Task: estimate the HSE06 hybrid DFT result for the GeLaPRu2(100) surface (I4mm, No. 107) (film thickness 6.2 Å) (remark: doubtful: it includes the strain energy of another functional's geometry).
Answer: surface energy 2.0 J/m²

Task: estimate the HSE06 hybrid DFT result for GeSb4Se4 (P-3m1, No. 164) (remark: doubtful: it includes the strain energy of another functional's geometry).
Answer: formation energy -0.2 eV per atom

Task: estimate the r2SCAN meta-GGA result for the neutral platinum vacancy (site 3 of 4) in AgPt9Ta2 (P4/mmm, No. 123) (24-atom supercell).
Answer: density of states within about 0.4 eV of the Fermi level 0.428 states/eV per atom

Task: estimate the rev-vdW-DF2 result for a 2D sheet of NiPSe3 (nickel phosphorus triselenide) (R-3, No. 148) (number of layers: 2) (remark: not the ground state).
Answer: cleavage energy 0.3 J/m²